Calculated properties

Compound	Space group	Case	Theory	Result
Sc2Ga2AlN5	I-4m2	-	PBE	calculated minimum direct band gap 2.077 eV
MgZnSiO4	I212121	+3% shear strain between [010] and [100]	PBEsol+D3	calculated energy gap 3.42 eV